Compound  Case  Functional  Remark  Result
amorphous SiO2 slab bearing 4.1 OH per square nanometer of surface  band of the rock of CH3 bonded to N (the lower in wavenumber of 2 such; 3 modes per cell) at the reacting site after the step O-H* + Hf(NEtMe)4 → O-Hf(NEtMe)3* + HNEtMe, 1.5 nm² surface cell  r2SCAN+rVV10  one small patch, and a learned potential made the glass; the product may have lower forms  relative contribution of the named vibration to the band 65 %
gaseous CF2ICF2I  name: tetrafluoro-1,2-diiodoethane  binary-encounter-Bethe (BEB) theory on G0W0 levels//ωB97X-D3(BJ)  not checked against measurements  total ionization cross section at an incident electron energy of 100 eV 16.9 Å²; total ionization cross section at an incident electron energy of 200 eV 13.8 Å²; total ionization cross section at an incident electron energy of 500 eV 8.43 Å²; total ionization cross section at an incident electron energy of 1000 eV 5.20 Å²
(111) face of bare palladium  ordered monolayer of the thiol C8H18S (R-SH → RS* + ½ H2, R = octyl), 5.09 molecules per square nanometre, with 1 in the computational cell  r2SCAN+rVV10 on rev-vdW-DF2 geometries  this kind of calculation missed its lab check; r2SCAN+rVV10's magnetism here may be an artefact; such changes were mostly too negative  change in work function after coating (Δφ) -1.89 eV
β-Si3N4(0001) with 6.0 NH2 and 6.0 NH per nm²  band of the rock of CH3 bonded to N (the lower in wavenumber of 2 such; 2 modes per cell) at the reacting site before the step N-Hf(NH2)(NEtMe)2* + NH3 → N-Hf(NH2)2(NEtMe)* + HNEtMe (earlier: Hf(NEtMe)4 binds at N-H and loses NEtMe as HNEtMe, then NH3 replaces the grafted group's NEtMe with NH2, releasing HNEtMe), 1.5 nm² cell  r2SCAN+rVV10  -  relative contribution of the named vibration to the band 74 %
3C-carborundum  (N_C + V_Si) complex, lowest-energy configuration for each charge state  r2SCAN  the spin is unsure; not checked against measurements  P_min (q = 0), lowest principal value of the elastic dipole tensor Pij (P > 0 for expansion) -3.5 eV; intermediate principal elastic dipole component, charge 0 (sign convention: positive = expansive) -1.2 eV; maximum eigenvalue of the elastic dipole tensor Pij for q = 0 (positive = expansive) 6.9 eV
gaseous HfCp2F2  name: bis(cyclopentadienyl)difluorohafnium  binary-encounter-Bethe (BEB) theory on G0W0 levels//ωB97X-D3(BJ)  not checked against measurements  ionization rate constant Kiz for Maxwellian electrons at Te = 2 eV 8.4e-16 m³/s; ionization rate constant Kiz for Maxwellian electrons at Te = 3 eV 6.2e-15 m³/s; ionization rate constant Kiz for Maxwellian electrons at Te = 5 eV 3.8e-14 m³/s; ionization rate constant Kiz for Maxwellian electrons at Te = 10 eV 2e-13 m³/s
amorphous indium-gallium oxide (1:5 In:Ga)  O atom (bonded to 3 Ga; 2.97 Å from the defect) at interstitial H (charge +1; as a hydroxyl; nearest metals Ga at 2.3 Å, Ga at 2.5 Å, Ga at 2.6 Å, Ga at 2.7 Å and Ga at 2.9 Å)  r2SCAN  not checked against measurements; a learned potential made the glass; without the cell's charged background, about 0.2 eV higher per unit of positive charge; with the core hole its sign may differ  O 1s BE shift (initial state only) vs. mean O BE of the defect-free film 0.37 eV; initial-state oxygen 1s core-electron binding energy minus that of the same atom without the defect 0.23 eV
In-Ga-Zn oxide (amorphous, 2:3:1 metal atomic ratio)  Ga atom (neighbours O at 1.85, 1.93, 1.96, 1.98 and 2.12 Å; nearest metal Ga at 3.09 Å), quenched sample no. 8, free of defects  HSE06 ΔSCF on r2SCAN geometries  not checked against measurements; a learned potential made the glass  EB(Ga 2p) − ⟨EB(Ga 2p, defect-free film)⟩ 0.22 eV